DFT results

crystal, system, functional, remark, "transition-state energy relative to that on the clean surface, both referenced to the gas phase [eV]"
dissociation of adsorbed CH₂C(O)CHCCH into adsorbed CH₂CCHCCH and O on Al/Ir-terminated IrAl(110) with 11.7 preadsorbed Al atoms per nm², 1.02 nm² cell, rev-vdW-DF2, this method missed its lab check on clean surfaces' barriers, -0.91
HCHO* → HCO* + H* on Rh(111) at a MeCp precoverage of 1.9 nm⁻², 1.57 nm² cell, RPBE//rev-vdW-DF2, the clean surface's cell may differ in width, 0.08
"step SiCl₄* → SiCl₃* + Cl* on O-precovered CsCl-type RuSi(110) (Ru/Si termination, 12.3 O nm⁻²)", 0.97 nm² cell, rev-vdW-DF2, "this method missed its lab check on clean surfaces' barriers; the layer has a lower arrangement that the search missed; the surface itself rearranges; counts from the reactant's rearranged layer; the search may have missed a lower arrangement of the layer; may include a further rebuilding of the surface; only an estimate, as no saddle converged; DFT didn't follow the whole path; the clean surface's value is doubtful", 1.46
the reaction Mo(CH2CHCH2)Cp(CO)2* → Mo(CH2CHCH2)Cp(CO)* + CO* on Mo(321) precovered with 1.8 (Cp) per nm², 1.67 nm² cell, optB88-vdW//rev-vdW-DF2, the same calculation in rev-vdW-DF2 missed its lab check on clean surfaces' barriers; the clean surface was searched harder than the layer, 0.38
reaction ScCp2Cl* → Sc(cyclo[CCHCHCHCH])CpCl* + H* on Al/Sc-terminated Al3Sc(111) precovered with 3.4 CH3CH(CH2)CH3 per nm², 2.03 nm² cell, rev-vdW-DF2, this method missed its lab check on clean surfaces' barriers; it binds differently on the clean surface, 1.87
reaction NiCl2* + Si* → NiCl* + SiCl* on Ni/Si-terminated NiSi(111) precovered with 2.6 Si per nm², 1.16 nm² cell, rev-vdW-DF2, this method missed its lab check on clean surfaces' barriers, 1.22
the reaction Ru(MeCp)2* → Ru(MeCp)* + (MeCp)* on Ru(0001) precovered with 7.5 NH per nm², 1.59 nm² cell, optB88-vdW//rev-vdW-DF2, the same calculation in rev-vdW-DF2 missed its lab check on clean surfaces' barriers; the layer has a lower arrangement that the search missed; the clean surface was searched harder than the layer; DFT didn't follow the whole path; it binds differently on the clean surface; the clean surface's value is doubtful, 1.05
the reaction H2* → 2 H* on Ir(211) precovered with 9.1 H per nm², 1.09 nm² cell, rev-vdW-DF2, "this method missed its lab check on clean surfaces' barriers; a stray imaginary mode, so a lower structure may lie near; the saddle is mainly another motion than the bond's breaking; the clean surface's value is doubtful", 0.01
"SiCl₄* → SiCl₃* + Cl* on O-precovered, Si-terminated tetragonal WSi₂(112) (2.4 O/nm²)", 1.24 nm² cell, r2SCAN+rVV10//rev-vdW-DF2, "the same calculation in rev-vdW-DF2 missed its lab check on clean surfaces' barriers; the layer has a lower arrangement that the search missed; counts from the reactant's rearranged layer; the top may be too high, as its layer is in a higher form than the reactant's; the clean surface's value is doubtful; it binds differently on the clean surface", 0.43
"MoO₂Cl₂(ads) → MoOCl₂(ads) + O(ads) on Si-terminated tetragonal MoSi₂(112), N(CH₃)₂-precovered at 4.0 nm⁻²", 1.24 nm² cell, RPBE//rev-vdW-DF2, the surface itself rearranges, 1.05
elementary step H₂* → 2 H* on the Al/Ni-terminated (110) surface of NiAl bearing 14.9 preadsorbed H per nm², 0.94 nm² cell, optB88-vdW//rev-vdW-DF2, the same calculation in rev-vdW-DF2 missed its lab check on clean surfaces' barriers; DFT didn't follow the whole path; it binds differently on the clean surface, 0.05
Si₃H₈* + I* → SiH₃SiH₂SiH₂* + HI* on Si-terminated TaSi₂(101̄2) with an I precoverage of 6.5 per nm², 1.53 nm² cell, RPBE//rev-vdW-DF2, "the barrier may be too high, as the path starts above the reactants' lowest state; the surface itself rearranges; the layer rearranges into a higher form than its reference, and a lower one may exist; the search may have missed a lower arrangement of the layer; a lower path, on which other bonds change too, may exist; it binds differently on the clean surface; the clean surface's value is doubtful", 3.92
the reaction CH3* → CH2* + H* on Si-terminated C54-TiSi2(111) precovered with 10.3 CH3 per nm², 1.36 nm² cell, r2SCAN+rVV10//rev-vdW-DF2, the same calculation in rev-vdW-DF2 missed its lab check on clean surfaces' barriers; the layer has a lower arrangement that the search missed; the surface itself rearranges; counts from the reactant's rearranged layer; may include a further rebuilding of the surface, 0.87
reaction Ni(CH2CHCH2)(Cp)* → Ni(Cp)* + CH2CHCH2* on Si-terminated NiSi2(111) precovered with 15.6 Ni per nm², 1.15 nm² cell, optB88-vdW//rev-vdW-DF2, the same calculation in rev-vdW-DF2 missed its lab check on clean surfaces' barriers; DFT didn't follow the whole path; it binds differently on the clean surface, -0.10
reaction Ru(dmbd)(CO)3* → Ru(CO)3* + dmbd* on Al-terminated RuAl(100) precovered with 16.1 H per nm², "1.61 nm² cell, dmbd: 2,3-dimethylbutadiene", rev-vdW-DF2, this method missed its lab check on clean surfaces' barriers; DFT didn't follow the whole path; the clean surface's value is doubtful; it binds differently on the clean surface, -1.20
reaction Co(EtCp)2* → Co(EtCp)* + (EtCp)* on Si-terminated CoSi2(111) precovered with 8.1 H per nm², 1.49 nm² cell, r2SCAN+rVV10//rev-vdW-DF2, the same calculation in rev-vdW-DF2 missed its lab check on clean surfaces' barriers; the layer has a lower arrangement that the search missed; the saddle is mainly another motion than the bond's breaking; it binds differently on the clean surface; the clean surface's value is doubtful, -0.17
splitting of surface-bound SiH₂I₂ into surface-bound SiHI₂ and H on the Co/Si-terminated (100) face of CoSi already carrying 3.4 CH₂CHCH₂ adsorbates per square nanometer, 1.17 nm² cell, RPBE//rev-vdW-DF2, "the layer rearranges into a higher form than its reference, and a lower one may exist; the clean surface's value is doubtful; the top lies below the separated reactants or products", 1.08
reaction TiCpCl3* → Ti(cyclo[CCHCHCHCH])Cl3* + H* on Al-terminated γ-TiAl(110) precovered with 3.7 CH3CH(CH2)CH3 per nm², 1.37 nm² cell, RPBE//rev-vdW-DF2, "the surface itself rearranges; may include the slab's own magnetism; the layer rearranges into a higher form than its reference, and a lower one may exist; may include a further rebuilding of the surface; it binds differently on the clean surface", 2.67
reaction Pt(CH2CHCH2)2* → Pt(CH2CHCH2)* + CH2CHCH2* on Si-terminated PtSi(011) (axes b < a < c) precovered with 17.7 Pt per nm², 1.58 nm² cell, rev-vdW-DF2, this method missed its lab check on clean surfaces' barriers; the surface itself rearranges; it binds differently on the clean surface, 0.27
surface reaction AlH(CH₃)₂* → Al(CH₃)₂* + H* on aluminum-terminated Al₃Ta(110) precovered with 8.6 CH₃/nm², 1.4 nm² cell, r2SCAN+rVV10//rev-vdW-DF2, "the same calculation in rev-vdW-DF2 missed its lab check on clean surfaces' barriers; the layer has a lower arrangement that the search missed; the layer rearranges into a higher form than its reference, and a lower one may exist; it binds differently on the clean surface", 2.14
reaction AlH3(N(CH3)3)* → AlH2(N(CH3)3)* + H* on Al-terminated Al3Ti(110) precovered with 7.1 Br per nm², 1.4 nm² cell, RPBE//rev-vdW-DF2, "the layer has a lower arrangement that the search missed; the surface itself rearranges; the layer rearranges into a higher form than its reference, and a lower one may exist; the search may have missed a lower arrangement of the layer; may include a further rebuilding of the surface; it binds differently on the clean surface", 1.19